{"formula": "La2Ni", "sg": "Pnma", "case": "(210) surface, no spin", "xc": "DFT-PBEsol", "γ_surf [J m⁻²]": 0.90}
{"formula": "Ru5Ir4", "sg": "R-3m", "xc": "DFT-r2SCAN", "G-modulus [GPa]": 223, "elastic modulus (E) [GPa]": 553}